Computed values

At the r²SCAN+rVV10 level, a shorted MIM structure with TiC(001) plates and a (001)-oriented P4mm PbZr₀.₅Ti₀.₅O₃ insulator (16 cation planes thick, ending in (Zr,Ti)O2 below and PbO above, ordered alloy, rock-salt TiC strained to fit the film, abrupt single-domain model, polarized away from the top interface, at the interface that the polarization points toward) (remark: not checked against measurements; the electrode is strained by up to 7.7%) shows an areal density of contacts from the film's O to the electrode's Ti of 12.6 per nm², a shortest length of contacts from the film's O to the electrode's Ti of 2.47 Å, a mean length of contacts from the film's O to the electrode's Ti of 2.49 Å, an areal density of contacts from the film's Ti to the electrode's Ti of 12.6 per nm², a shortest length of contacts from the film's Ti to the electrode's Ti of 3.02 Å and a mean length of contacts from the film's Ti to the electrode's Ti of 3.02 Å.